First-principles data

| formula | case | theory | remark | heat of sublimation at 298 K [kJ/mol] |
|---|---|---|---|---|
| solid C10H24Cl2GeN6 (SMILES CN(C)C(=[N][Ge]([Cl])([Cl])[N]=C(N(C)C)N(C)C)N(C)C) | molecular crystal, space group P21/c, 4 formula units per primitive cell | r2SCAN-D4//rev-vdW-DF2 | the same calculation in rev-vdW-DF2 missed its lab check on differences between like compounds | 122.6 |
| solid Ba(C5Me5)2(thf)2 | molecular crystal, space group C2/c, 4 formula units per primitive cell | rev-vdW-DF2 | this method missed its lab check on differences between like compounds; this functional's sublimation energies depend on the pseudopotentials | 183.8 |